Computed values

wurtzite GaN (#186), complex of In on the Ga site and the F interstitial (In_Ga–F_i) by r2SCAN (remark: In_Ga–F_i can rearrange into a lower defect) -> metastable acceptor ionization energy (0/-) 0.05 eV
monoclinic ZrO2, Sr on the Zr site (Sr_Zr) by r2SCAN -> metastable (-/2-) level relative to the valence band maximum 0.42 eV